Computed values

Crystal  Symmetry  System  Functional  Remark  Energy above the r2SCAN most stable configuration, 4-fold Al-coordinated N with host Ni shifted from its lattice positions, ZPE not included [eV]
trigonal Al₃Ni₂  P3̄m1, No. 164  nitrogen at an interstitial site (Nᵢ), other low-lying N configuration, 4 Al nearest neighbours, Ni atoms displaced from ideal positions, 1.32 Å to nearest ideal Ni site  RPBE on rescaled r²SCAN geometries  not checked against measurements; the lowest interstitial has a host atom off its site, which may take a high barrier to reach  0.00